Calculated properties

When C-site S at the (111) ESF in C1 Si1 (F-43m) (q = 0) is calculated with PBEsol on r²SCAN geometries (remark: not checked against measurements; the charge may not stay on the guest), the E_seg at the site nearest the fault plane, negative for binding is 0.749 eV and the segregation energy at the lowest-energy site near the fault (negative = bound) is 0.504 eV. We ran RPBE on r²SCAN geometries on Cu-site Al at the (111) ESF in Cu (Fm-3m) (remark: not checked against measurements) and found that its E_seg at the site nearest the fault plane, negative for binding is -0.032 eV and its segregation energy at the lowest-energy site near the fault (negative = bound) is -0.040 eV. When Ir on Al's site at the intrinsic stacking fault on (111) in Al (Fm-3m) is calculated with RPBE on rescaled r²SCAN geometries (VASP) (remark: not checked against measurements; a relaxation didn't converge; the reference site may not be converged), the E_seg at the site nearest the fault plane, negative for binding is 0.095 eV and the segregation energy at the lowest-energy site near the fault (negative = bound) is -0.085 eV. We ran RPBE on rescaled r²SCAN geometries (VASP) on V_Ru at the (111) ISF in Ru (Fm-3m) (remark: not checked against measurements) and found that its E_seg at the site nearest the fault plane, negative for binding is 0.046 eV and its segregation energy at the lowest-energy site near the fault (negative = bound) is -0.082 eV.